{"compound": "gas-phase reaction Zn(iPr-amd)(C2H5) → Zn(CH3CH(CH3)NC(CH3)NH)(C2H5) + CH3CHCH2", "system": "iPr-amd: N,N'-diisopropylacetamidinate", "method": "ωB97M(2)//PBE0-D3(BJ)", "remark": "not checked against measurements", "Δ_rH(298 K) [kJ/mol]": 79.4}
{"compound": "reaction SF3Cl(g) + e⁻ → SF2Cl⁻(g) + F(g)", "method": "PBE0-D3(BJ)//ωB97X-D3(BJ)", "remark": "not checked against measurements", "0 K thermochemical limit for the reaction [eV]": 0.31}
{"compound": "clean m-ZrO2(-111)", "system": "O atom (in CHO2; bonded to C, and to Zr of the surface; one of 2 alike) of reacted HCOOH (split into CHO2 (on Zr) and H (on O)), coverage 0.75 × 10¹⁴ cm⁻²", "method": "HSE06 ΔSCF on r2SCAN+rVV10 geometries", "remark": "not checked against measurements; other products may be lower", "O 1s XPS chemical shift referenced to the O atom bonded to C in the free HCOOH molecule [eV]": -1.44}
{"compound": "SiH2OCH(CH3)2* dissociation to CH3CH(CH3)O* and SiH2* on the silicon-terminated (021) surface of C49-phase TiSi2 (a < c < b setting)", "method": "RPBE//rev-vdW-DF2", "energy barrier for the surface reaction from the adsorbed initial state [eV]": 0.49}
{"compound": "amorphous SiO2 bearing 4.1 OH groups per square nanometer", "system": "surface O atom (bonded to Si, and to Hf of the adsorbate; 0.5 Å below the adsorbate-free surface's top heavy atom; one of 3 alike) beside the adsorbed product of the step O-H* + (O)2Hf(C5H5)(NMe2)* → (O)3Hf(C5H5)* + HNMe2 (earlier: HfCp(NMe2)3 binds at O-H and loses NMe2 as HNMe2, then the grafted group loses NMe2 as HNMe2 to another O-H), coverage 0.69 × 10¹⁴ cm⁻²", "method": "PBEsol ΔSCF on r2SCAN+rVV10 geometries", "remark": "its lab check passed, but had no case like this; one small patch, and a learned potential made the glass; the surface is metastable, as it has a lower form; the product may have lower forms", "O 1s core-electron binding energy (CEBE) from the adsorbate-free substrate's vacuum level on a scale anchored to one measured line [eV]": 537.13, "O 1s relative binding energy (substrate line set to zero) [eV]": -1.03}
{"compound": "gaseous Ru(dmpd)2", "system": "name: bis(2,4-dimethylpentadienyl)ruthenium", "method": "binary-encounter-Bethe (BEB) theory on Hartree-Fock orbitals with an ωB97M-V threshold", "remark": "not checked against measurements; Hartree-Fock's electronic state may differ from DFT's", "total EI cross section (8 eV) [Å²]": 0.283, "total EI cross section (10 eV) [Å²]": 1.26, "total EI cross section (12 eV) [Å²]": 3.14, "total EI cross section (15 eV) [Å²]": 6.65, "total EI cross section (20 eV) [Å²]": 14.8, "total EI cross section (30 eV) [Å²]": 27.1}
{"compound": "aqueous cleavage of the Si-O bond of Si(OH)3-OB(OH)3⁻ (a cluster model of borosilicate glass) by water (helped by H3PO4)", "system": "with 3 extra explicit water molecules and 1 M etchant, via an associative route", "method": "ωB97M-V/C-PCM//B3LYP-D4", "remark": "this method missed its lab check", "Gibbs free energy barrier at 25 °C (largest rise from the reactants or any preceding minimum) [kJ/mol]": 87.5, "base-10 logarithm of the per-bond Eyring rate in s⁻¹ at 25 °C and an etchant concentration of 1 mol L⁻¹": -2.5}
{"compound": "electron-impact cracking of CH2Br gas to CH2⁺ + Br + 2e⁻", "method": "PBE0-D3(BJ)//ωB97X-D3(BJ)", "remark": "not checked against measurements", "0 K thermochemical limit for the reaction [eV]": 13.94}
{"compound": "Au-for-Te substitution in a freestanding 2H-phase MoTe2 monolayer", "method": "rev-vdW-DF2", "charge state with the lowest formation energy at midgap E_F [e]": 0.00}
{"compound": "gas-phase reaction GaCp + H2O → Ga(OH) + CpH", "method": "transition-state theory on ωB97M(2)//PBE0-D3(BJ)", "remark": "not checked against measurements; the barrier from the reactants' complex may be much higher", "log10 k_eff (s⁻¹) per molecule at 100 Pa co-reactant pressure and 200 °C": -5.7, "log10 k_eff (s⁻¹) per molecule at 100 Pa co-reactant pressure and 300 °C": -4.1, "log10 k_eff (s⁻¹) per molecule at 100 Pa co-reactant pressure and 400 °C": -3.0}
{"compound": "O-precovered Ru(0001) (0.25 ML, hcp sites, 2×2)", "system": "surface Ru atom (bonded to 9 Ru, and to F of the adsorbate; 1.2 Å below the adsorbate-free surface's top heavy atom) beside intact adsorbed SiMe3F, coverage 0.99 × 10¹⁴ cm⁻²", "method": "r2SCAN on r2SCAN+rVV10 geometries", "atoms-in-molecules (AIM) charge on Ru in the ground state [e]": 0.13, "final-state partial charge on Ru from Bader analysis, including the charge of the core hole [e]": -0.15}
{"compound": "missing oxygen atom in amorphous In-Ga-Zn oxide with In, Ga and Zn in the atomic ratio 1:3:6", "system": "realization no. 2 of the 154-atom cell, electron chemical potential at the CBM, atomic reference ½O2", "method": "r2SCAN", "remark": "a learned potential made the glass; not checked against measurements", "formation energy E^f[X^q] of the lowest-energy site, q = 0 [eV]": 2.80}